{"compound": "thallium chromium vanadium sulfide TlCr2V3S8", "space_group": "Cm, #8", "method": "r²SCAN", "band centre from the valence band top (filled shells, V 3d) [eV]": -2.18, "electrons per atom (filled shells, S 3p)": 4.7, "band centre from the valence band top (filled shells, S 3p) [eV]": -3.51}
{"compound": "rubidium niobium arsenide Rb7NbAs4", "space_group": "Pmn21, #31", "method": "r2SCAN+rVV10", "band centre from the valence band top (filled shells, As 4p) [eV]": -1.11}
{"compound": "cesium potassium neptunium chloride Cs2KNpCl6", "space_group": "R-3m, #166", "method": "r2SCAN+U", "band centre from the valence band top (filled shells, Np 5f) [eV]": -0.31, "electrons per atom (filled shells, Cl 3p)": 5.6, "band centre from the valence band top (filled shells, Cl 3p) [eV]": -3.26}
{"compound": "spinel Lu2MnSe4", "method": "r2SCAN+rVV10", "band centre from the valence band top (filled shells, Se 4p) [eV]": -2.24}
{"compound": "RbKB2Br8", "space_group": "R-3, #148", "method": "r2SCAN+rVV10", "band centre from the valence band top (filled shells, Br 4p) [eV]": -1.56}
{"compound": "TlCdMnBr5", "space_group": "C2/c", "method": "r2SCAN+U+rVV10", "band centre from the valence band top (filled shells, Mn 3d) [eV]": -2.95, "electrons per atom (filled shells, Br 4p)": 5.6, "band centre from the valence band top (filled shells, Br 4p) [eV]": -1.63}
{"compound": "Tl2HgTeSe", "space_group": "P21/m, #11", "method": "r2SCAN+rVV10", "band centre from the valence band top (filled shells, Te 5s) [eV]": -10.89, "electrons per atom (filled shells, Te 5p)": 4.6, "band centre from the valence band top (filled shells, Te 5p) [eV]": -2.08, "electrons per atom (filled shells, Se 4p)": 4.6, "band centre from the valence band top (filled shells, Se 4p) [eV]": -2.08}
{"compound": "C12H10HgSe2", "space_group": "P21/c, #14", "method": "r2SCAN+rVV10", "band centre from the valence band top (filled shells, Se 4p) [eV]": -2.26}